| Crystal | Symmetry | Method | Remark | HSE06 mean altermagnetic band splitting [eV] |
|---|---|---|---|---|
| monoclinic F5 Mg1 V1 | C2/c | a study of an altermagnet's splitting in HSE06 (with r2SCAN+U's k-mesh correction) | from a coarse k-mesh | 0.008 |
| Ni2O(SO4) | I41/amd | HSE | - | 0.120 |
| α-CuV2O6 | P-1 | a test of r2SCAN+rVV10's magnetic order (no splitting calculated) | not an altermagnet | 0.000 |
| orthorhombic FeGaO3 | - | a test of r2SCAN's magnetic order (no splitting calculated) | not an altermagnet | 0.000 |
| monoclinic NiWO4 | - | a test of r2SCAN's magnetic order (no splitting calculated) | not an altermagnet | 0.000 |
| monoclinic Cd1 Cu9 O26 Rb2 V6 | Pm | a test of r2SCAN+U's magnetic order (no splitting calculated) | not an altermagnet | 0.000 |
| tetragonal Cr2 O7 Sr3 | I4/mmm | a test of r2SCAN+U's magnetic order (no splitting calculated) | not an altermagnet | 0.000 |
| orthorhombic Bi1 Fe1 O15 Pb4 Ti4 | Cmm2 | a test of r2SCAN+U's magnetic order (no splitting calculated) | not an altermagnet | 0.000 |